Calculated properties

Compound & Space group & System & Theory & Remark & Result \\
\hline
InB2N2P & No. 119 & - & vdW-DF2 & - & minimum optical phonon frequency ω_min at the Γ point (imaginary modes negative) -226.1 cm⁻¹ \\
LiZrCu4 & No. 216 & - & GGA-PBEsol & - & minimum optical phonon frequency ω_min at the Γ point (imaginary modes negative) 114.2 cm⁻¹ \\
Ru5NiAl6 & P4/mmm & - & GGA-PBEsol & - & minimum optical phonon frequency ω_min at the Γ point (imaginary modes negative) 71.90 cm⁻¹; ρ_ph(300 K) in the ab plane 8.859 μΩ-cm; phonon-limited electrical resistivity ρ_c at 300 K 18.61 μΩ-cm; dimensionless electron–phonon coupling λ_el-ph 0.328; electron mean free path λ (300 K) 8.480 nm \\
Lu3H3I2ClBr3 & Cm & - & rVV10 & - & minimum optical phonon frequency ω_min at the Γ point (imaginary modes negative) 77.04 cm⁻¹ \\
CrNiF6 & No. 148 & - & GGA-PBEsol & - & minimum optical phonon frequency ω_min at the Γ point (imaginary modes negative) 135.5 cm⁻¹ \\
TaMo4 & I4/m & +3.6% biaxial strain in the (001) plane & GGA-PBEsol & - & minimum optical phonon frequency ω_min at the Γ point (imaginary modes negative) 140.7 cm⁻¹ \\
Pt4AgTiCu4 & No. 47 & (100) biaxial strain, ε = -3% & EAM (force field) & doubtful: it relaxed to a cell whose proportions differ from the given one's by over 8% & minimum optical phonon frequency ω_min at the Γ point (imaginary modes negative) 37.15 cm⁻¹ \\
RbNaZnS2 & No. 15 & - & r²SCAN & - & minimum optical phonon frequency ω_min at the Γ point (imaginary modes negative) 39.66 cm⁻¹; relative permittivity ε_r (electronic contribution, averaged over directions) 3.714; polarization-averaged long-wavelength refractive index 1.927 \\
BaCaIn2AsP & No. 12 & - & r²SCAN & - & minimum optical phonon frequency ω_min at the Γ point (imaginary modes negative) 46.91 cm⁻¹ \\
SiBiTe3 & No. 148 & - & PET-OMat-S+D3(BJ) (machine-learned potential) & - & minimum optical phonon frequency ω_min at the Γ point (imaginary modes negative) 29.98 cm⁻¹ \\
Ga4Al2N4SbP & No. 8 & - & GGA-PBEsol & - & minimum optical phonon frequency ω_min at the Γ point (imaginary modes negative) 87.31 cm⁻¹ \\
Ag6P2O6SeS & No. 146 & - & r²SCAN & - & minimum optical phonon frequency ω_min at the Γ point (imaginary modes negative) 38.40 cm⁻¹; relative permittivity ε_r (electronic contribution, averaged over directions) 5.897; polarization-averaged long-wavelength refractive index 2.428 \\
MgHg4Se4Te & No. 119 & (001) biaxial strain, ε_∥ = +3.6%, ε_⊥ = 0 & r²SCAN & - & minimum optical phonon frequency ω_min at the Γ point (imaginary modes negative) 17.18 cm⁻¹ \\
TlScCl2F4 & C2/m & - & r²SCAN & - & minimum optical phonon frequency ω_min at the Γ point (imaginary modes negative) 72.85 cm⁻¹; relative permittivity ε_r (electronic contribution, averaged over directions) 3.038; polarization-averaged long-wavelength refractive index 1.743 \\
ScZn2 & P6/mmm & - & HSE12s & - & minimum optical phonon frequency ω_min at the Γ point (imaginary modes negative) 113.5 cm⁻¹ \\
K3LuBrCl5 & No. 1 & - & HSE & - & minimum optical phonon frequency ω_min at the Γ point (imaginary modes negative) 37.83 cm⁻¹ \\
VPt & P4/mmm & -1% uniaxial strain along [001] & optB88-vdW & - & minimum optical phonon frequency ω_min at the Γ point (imaginary modes negative) 165.3 cm⁻¹ \\
Ru2Ni & No. 164 & - & GGA-PBEsol & - & minimum optical phonon frequency ω_min at the Γ point (imaginary modes negative) 111.5 cm⁻¹; ρ_ph(300 K) in the ab plane 12.76 μΩ-cm; phonon-limited electrical resistivity ρ_c at 300 K 19.84 μΩ-cm; dimensionless electron–phonon coupling λ_el-ph 0.671; electron mean free path λ (300 K) 3.550 nm \\
Mg2ZrN2 & No. 164 & [0001] axis strained by -3%, remaining dimensions unchanged & r²SCAN & - & minimum optical phonon frequency ω_min at the Γ point (imaginary modes negative) 175.7 cm⁻¹ \\
MgHgZn2S4 & No. 160 & (0001) biaxial strain, ε = +1.2% & HSE & - & minimum optical phonon frequency ω_min at the Γ point (imaginary modes negative) 34.67 cm⁻¹ \\
SrPbN2 & I-42d & - & r²SCAN & - & minimum optical phonon frequency ω_min at the Γ point (imaginary modes negative) 99.28 cm⁻¹ \\
SnSc4S7 & No. 164 & - & vdW-DF2 & - & minimum optical phonon frequency ω_min at the Γ point (imaginary modes negative) 16.83 cm⁻¹ \\
omega-phase columbium & - & -1.5% [1-100] uniaxial strain & GFN1-xTB (tight binding) & - & minimum optical phonon frequency ω_min at the Γ point (imaginary modes negative) -118.2 cm⁻¹ \\
NbIr2Cu & No. 139 & - & GGA-PBEsol & - & minimum optical phonon frequency ω_min at the Γ point (imaginary modes negative) 134.2 cm⁻¹; ρ_ph(300 K) in the ab plane 15.98 μΩ-cm; phonon-limited electrical resistivity ρ_c at 300 K 8.820 μΩ-cm; dimensionless electron–phonon coupling λ_el-ph 0.349; electron mean free path λ (300 K) 7.528 nm \\
Hf2WN3 & No. 71 & - & PET-MAD-S 1.6 (machine-learned potential) & - & minimum optical phonon frequency ω_min at the Γ point (imaginary modes negative) -202.5 cm⁻¹ \\
AlNb4 & No. 87 & - & r²SCAN & - & minimum optical phonon frequency ω_min at the Γ point (imaginary modes negative) 127.7 cm⁻¹ \\
Sn3GeO8 & No. 115 & - & GGA-PBEsol & - & minimum optical phonon frequency ω_min at the Γ point (imaginary modes negative) 52.11 cm⁻¹; average lattice thermal conductivity at 300 K 6.962 W/(m K); lattice thermal conductivity perpendicular to the c axis at 300 K 8.037 W/(m K); lattice thermal conductivity parallel to c (300 K) 4.813 W/(m K); isotopically pure lattice thermal conductivity κ_pure at 300 K, averaged over x, y and z 7.023 W/(m K) \\
W2Ge3 & No. 139 & - & GGA-PBEsol & - & minimum optical phonon frequency ω_min at the Γ point (imaginary modes negative) 90.50 cm⁻¹ \\
LaPdSb & F-43m & on the lattice of ErPdSb & PET-OMat-S (machine-learned potential) & - & minimum optical phonon frequency ω_min at the Γ point (imaginary modes negative) 147.6 cm⁻¹ \\
KAgF6 & No. 166 & at 1.5 GPa & GGA-PBEsol & doubtful: two programs disagree under PBEsol & minimum optical phonon frequency ω_min at the Γ point (imaginary modes negative) -53.13 cm⁻¹ \\
HfNb2TaC4 & No. 25 & - & PET-OMat-S (machine-learned potential) & - & minimum optical phonon frequency ω_min at the Γ point (imaginary modes negative) 91.92 cm⁻¹ \\
Ti2CuAl3 & No. 65 & - & GGA-PBEsol & - & minimum optical phonon frequency ω_min at the Γ point (imaginary modes negative) 135.2 cm⁻¹; dimensionless electron–phonon coupling λ_el-ph 0.196; electron mean free path λ (300 K) 9.087 nm \\